Compound	Space group	Functional	Result
Rb2GeBr3Cl2I	Cm	DFT (PBEsol)	density 3.925 g/cm³; mean distance to the nearest neighbour 2.710 Å; lattice constant a 10.35 Å; lattice constant b 10.62 Å; lattice constant c 7.325 Å; β of the conventional cell 134.3 °
ErAuCu4	F-43m	PET-OMat-S (machine-learned potential)	volume 14.8 Å³/atom